First-principles data

Cd2GeO4 (Imma), temperature: 300, grain: 20, mass of: Ge, mass: 118.7 / Boltzmann equation in the hybrid HSE06, with Ge's mass set to 118.7 / κ_l,avg (grain size 20 nm, T = 300 K, BTE/HSE06, mass of one species changed) 2.38 W/(m K)
cubic pyrochlore yttrium pyrogermanate, temperature: 300, grain: 20, mass of: Y, mass: 276.0 / Boltzmann equation in the hybrid HSE06, with Y's mass set to 276 / κ_l,avg (grain size 20 nm, T = 300 K, BTE/HSE06, mass of one species changed) 2.57 W/(m K)